Calculated properties

MACE-MPA-0 (machine-learned potential) gives SrPbRuFeO6 [F-43m] (remark: doubtful: the cell and its end members may not have kept one structure) an enthalpy of mixing ΔH_mix from the Fm-3m end members Sr2RuFeO6 and Pb2RuFeO6 of 14.17 meV per atom.